Calculated properties

PET-OMat-S (machine-learned potential) predicts that GaRu₈ (I4/mmm, tetragonal) (constrained to the Cu₈Ga lattice) has a G_VRH of 219.2 GPa, a Hill Young's modulus E_H of 577.0 GPa, an elastic tensor component C11 of 852.5 GPa, an elastic tensor component C12 of 313.1 GPa, an elastic tensor component C13 of 415.7 GPa and an elastic tensor component C33 of 717.8 GPa.
PET-OMat-S (machine-learned potential) predicts that BiAlSe (Pnma, orthorhombic) has a G_VRH of 13.80 GPa, a Hill Young's modulus E_H of 32.96 GPa, a ν_H of 0.194, a longitudinal wave speed c_L in a polycrystal of 2.500 km s⁻¹, an aggregate shear-wave velocity V_S of 1.540 km s⁻¹ and a Debye temperature from elastic wave velocities of 162.9 K.
PBEsol predicts that MnRb₂I₆ (Fm3̄m, cubic) has a G_VRH of 4.51 GPa, a Hill Young's modulus E_H of 12.16 GPa, an elastic tensor component C11 of 15.83 GPa, an elastic tensor component C12 of 12.26 GPa, an elastic tensor component C44 of 8.23 GPa and a maximum spin magnetic moment on a single atom of 3.274 Bohr magnetons.
SOGGA11 gives Lu₄P₃Bi (Pm3̄m, cubic) a G_VRH of 54.15 GPa, a Hill Young's modulus E_H of 131.8 GPa, an elastic tensor component C11 of 187.8 GPa, an elastic tensor component C12 of 22.58 GPa, an elastic tensor component C44 of 40.55 GPa and a ν_H of 0.217.
r²SCAN predicts that calcium iodide (Pnma, orthorhombic) has a G_VRH of 7.11 GPa, a Hill Young's modulus E_H of 18.02 GPa, a ν_H of 0.267, a longitudinal wave speed c_L in a polycrystal of 2.414 km s⁻¹, an aggregate shear-wave velocity V_S of 1.361 km s⁻¹ and a Debye temperature from elastic wave velocities of 129.3 K.
r²SCAN predicts that GaHg₂RbTe₄ (I222, orthorhombic) (constrained to the RbHg₂InTe₄ lattice) has a G_VRH of 7.29 GPa, a Hill Young's modulus E_H of 17.85 GPa, a ν_H of 0.224, a longitudinal wave speed c_L in a polycrystal of 1.918 km s⁻¹ and an aggregate shear-wave velocity V_S of 1.145 km s⁻¹.
MACE-MPA-0 (machine-learned potential) predicts that YbCuIn2 (Cmcm) has a G_VRH of 25.83 GPa, a Hill Young's modulus E_H of 66.59 GPa, a ν_H of 0.289, a longitudinal wave speed c_L in a polycrystal of 3.171 km s⁻¹, an aggregate shear-wave velocity V_S of 1.727 km s⁻¹ and a Debye temperature from elastic wave velocities of 203.6 K.
PET-OMat-S (machine-learned potential) predicts that CuHfZr (P4/mmm, tetragonal) has a G_VRH of 48.22 GPa, a Hill Young's modulus E_H of 126.0 GPa, a relative energy vs. the P4/nmm polymorph of 0.31 meV atom⁻¹, a ν_H of 0.306, a longitudinal wave speed c_L in a polycrystal of 4.223 km s⁻¹ and an aggregate shear-wave velocity V_S of 2.233 km s⁻¹.
PBEsol predicts that Rh₃Li₂NaTe₆ (R3̄, rhombohedral) has a G_VRH of 25.04 GPa, a Hill Young's modulus E_H of 63.55 GPa, an elastic tensor component C11 of 115.3 GPa, an elastic tensor component C12 of 43.34 GPa, an elastic tensor component C13 of 32.62 GPa and an elastic tensor component C33 of 38.33 GPa.
PET-OMat-S (machine-learned potential) predicts that In₃Au₃Ni₃Pd (P3m1, trigonal) has a G_VRH of 23.05 GPa, a Hill Young's modulus E_H of 64.66 GPa, an elastic tensor component C11 of 143.4 GPa, an elastic tensor component C12 of 108.5 GPa, an elastic tensor component C13 of 75.71 GPa and an elastic tensor component C33 of 189.8 GPa.
r²SCAN gives Ga₆P₂AsSb₃ (P3m1, trigonal) (constrained to the Al₆P₂AsSb₃ lattice) a G_VRH of 39.70 GPa, a Hill Young's modulus E_H of 97.53 GPa, an elastic tensor component C11 of 116.2 GPa, an elastic tensor component C12 of 35.42 GPa, an elastic tensor component C13 of 23.33 GPa and an elastic tensor component C33 of 142.5 GPa.
PET-OMAD-S (machine-learned potential) gives GaIn₄As₄P (R3m, rhombohedral) a G_VRH of 26.37 GPa, a Hill Young's modulus E_H of 68.46 GPa, an elastic tensor component C11 of 95.78 GPa, an elastic tensor component C12 of 37.48 GPa, an elastic tensor component C13 of 33.59 GPa and an elastic tensor component C33 of 108.3 GPa.
PET-OMat-S (machine-learned potential) predicts that Y2CoIn8 (P4/mmm) has a G_VRH of 28.13 GPa, a Hill Young's modulus E_H of 72.67 GPa, an elastic tensor component C11 of 93.11 GPa, an elastic tensor component C12 of 37.28 GPa, an elastic tensor component C13 of 41.44 GPa and an elastic tensor component C33 of 96.79 GPa.
EAM (force field) gives NiPdFe (I4mm, tetragonal) a G_VRH of 40.52 GPa, a Hill Young's modulus E_H of 111.4 GPa, a relative energy vs. the C2/m polymorph of 4.81 meV atom⁻¹, a ν_H of 0.375, a longitudinal wave speed c_L in a polycrystal of 4.567 km s⁻¹ and an aggregate shear-wave velocity V_S of 2.042 km s⁻¹.
rVV10 gives silica (P3̄m1, trigonal) a G_VRH of 55.08 GPa, a Hill Young's modulus E_H of 137.5 GPa, an elastic tensor component C11 of 471.5 GPa, an elastic tensor component C12 of 115.9 GPa and an elastic tensor component C13 of 8.95 GPa. Experiment gives SiO2 (amorphous) a shear modulus of 32 GPa (293 K) and a Young's modulus of 70 GPa (bulk).
PBEsol gives Hf2Ni2GaBi (P-4m2) a G_VRH of 76.15 GPa, a Hill Young's modulus E_H of 192.6 GPa, an elastic tensor component C11 of 239.3 GPa, an elastic tensor component C12 of 89.12 GPa and an elastic tensor component C13 of 80.19 GPa.
PET-MAD-S 1.6 (machine-learned potential) predicts that TaCsH₆ (R3̄, rhombohedral) (remark: doubtful) has a G_VRH of 9.94 GPa, a Hill Young's modulus E_H of 21.42 GPa, an elastic tensor component C11 of 20.60 GPa, an elastic tensor component C12 of -0.31 GPa, an elastic tensor component C13 of 4.85 GPa and an elastic tensor component C33 of 16.11 GPa.
MACE-MPA-0 (machine-learned potential) gives Cr₅Te₄ (I4/m, tetragonal) a G_VRH of 27.89 GPa, a Hill Young's modulus E_H of 69.74 GPa, an elastic tensor component C11 of 70.14 GPa, an elastic tensor component C12 of 29.73 GPa, an elastic tensor component C13 of 31.06 GPa and an elastic tensor component C33 of 100.5 GPa.
PET-OMat-S (machine-learned potential) predicts that SnMnPAs (I2₁2₁2₁, orthorhombic) (remark: not the ground state; doubtful: it relaxed to a cell whose proportions differ from the given one's by over 8%) has a G_VRH of 14.64 GPa, a Hill Young's modulus E_H of 40.45 GPa, a ν_H of 0.382, a longitudinal wave speed c_L in a polycrystal of 4.100 km s⁻¹, an aggregate shear-wave velocity V_S of 1.793 km s⁻¹ and a Debye temperature from elastic wave velocities of 204.8 K.
MACE-MPA-0 (machine-learned potential) predicts that PbGa₃Ba₄ (Pmm2, orthorhombic) has a G_VRH of 8.04 GPa, a Hill Young's modulus E_H of 21.46 GPa, a ν_H of 0.334, a longitudinal wave speed c_L in a polycrystal of 2.458 km s⁻¹, an aggregate shear-wave velocity V_S of 1.228 km s⁻¹ and a Debye temperature from elastic wave velocities of 122.5 K.
PET-OMat-S (machine-learned potential) predicts that Ti4GaS8 (F-43m) has a G_VRH of 29.12 GPa, a Hill Young's modulus E_H of 75.17 GPa, an elastic tensor component C11 of 94.45 GPa, an elastic tensor component C12 of 42.57 GPa, an elastic tensor component C44 of 31.45 GPa and a ν_H of 0.291.
PET-MAD-S 1.6+D3(BJ) (machine-learned potential) predicts that La₂MgTe₄ (R3̄m, rhombohedral) has a G_VRH of 20.00 GPa, a Hill Young's modulus E_H of 50.87 GPa, an elastic tensor component C11 of 63.01 GPa, an elastic tensor component C12 of 22.22 GPa, an elastic tensor component C13 of 23.30 GPa and an elastic tensor component C33 of 70.79 GPa.
EAM (force field) predicts that Fe₇Co (Fm3̄m, cubic) has a G_VRH of 28.85 GPa, a Hill Young's modulus E_H of 79.96 GPa, an elastic tensor component C11 of 119.4 GPa, an elastic tensor component C12 of 115.5 GPa, an elastic tensor component C44 of 87.01 GPa and a ν_H of 0.386.
MACE-MPA-0 (machine-learned potential) predicts that GaNi₂Ru (P4/mmm, tetragonal) has a G_VRH of 66.06 GPa, a Hill Young's modulus E_H of 176.3 GPa, an elastic tensor component C11 of 216.9 GPa, an elastic tensor component C12 of 180.1 GPa, an elastic tensor component C13 of 137.1 GPa and an elastic tensor component C33 of 254.6 GPa.
MACE-MPA-0 (machine-learned potential) predicts that SnZn₂Co₂Si (Amm2, orthorhombic) has a G_VRH of 54.97 GPa, a Hill Young's modulus E_H of 143.1 GPa, a ν_H of 0.301, a longitudinal wave speed c_L in a polycrystal of 5.218 km s⁻¹, an aggregate shear-wave velocity V_S of 2.783 km s⁻¹ and a Debye temperature from elastic wave velocities of 371.9 K.
r²SCAN predicts that VGeO₄ (I4̄, tetragonal) has a G_VRH of 11.78 GPa, a Hill Young's modulus E_H of 29.15 GPa, an elastic tensor component C11 of 38.55 GPa, an elastic tensor component C12 of -5.89 GPa, an elastic tensor component C13 of 15.78 GPa and an elastic tensor component C33 of 57.42 GPa.
MACE-MPA-0 (machine-learned potential) predicts that CaSrNaKI₆ (R3, rhombohedral) has a G_VRH of 5.14 GPa, a Hill Young's modulus E_H of 13.77 GPa, an elastic tensor component C11 of 20.42 GPa, an elastic tensor component C12 of 10.72 GPa, an elastic tensor component C13 of 11.67 GPa and an elastic tensor component C33 of 19.18 GPa.
MACE-MPA-0 (machine-learned potential) gives Cu₂Cr (I4/mmm, tetragonal) (remark: not the ground state) a G_VRH of 33.79 GPa, a Hill Young's modulus E_H of 93.73 GPa, an elastic tensor component C11 of 225.8 GPa, an elastic tensor component C12 of 63.10 GPa, an elastic tensor component C13 of 113.7 GPa and an elastic tensor component C33 of 220.7 GPa.
SevenNet-0 (machine-learned potential) predicts that PdTa₇ (Pm3̄, cubic) has a G_VRH of 51.06 GPa, a Hill Young's modulus E_H of 142.0 GPa, an elastic tensor component C11 of 295.7 GPa, an elastic tensor component C12 of 177.9 GPa, an elastic tensor component C44 of 46.41 GPa and a ν_H of 0.391.
PET-MAD-S 1.6 (machine-learned potential) predicts that Sr₂Ra₂SiGe (P4̄m2, tetragonal) (constrained to the Ba₂Sr₂SiGe lattice) has a G_VRH of 14.30 GPa, a Hill Young's modulus E_H of 37.51 GPa, an elastic tensor component C11 of 51.04 GPa, an elastic tensor component C12 of 32.81 GPa, an elastic tensor component C13 of 15.36 GPa and an elastic tensor component C33 of 69.35 GPa.
SevenNet-0 (machine-learned potential) gives Al₂In₂B₃N₇ (Imm2, orthorhombic) a G_VRH of 103.3 GPa, a Hill Young's modulus E_H of 268.9 GPa, a ν_H of 0.302, a longitudinal wave speed c_L in a polycrystal of 8.436 km s⁻¹, an aggregate shear-wave velocity V_S of 4.496 km s⁻¹ and a Debye temperature from elastic wave velocities of 703.4 K.
SevenNet-l3i5 (machine-learned potential) gives Ga₂CaSb (P4/mmm, tetragonal) a G_VRH of 12.27 GPa, a Hill Young's modulus E_H of 33.62 GPa, an elastic tensor component C11 of 61.40 GPa, an elastic tensor component C12 of 40.36 GPa, an elastic tensor component C13 of 35.48 GPa and an elastic tensor component C33 of 48.31 GPa.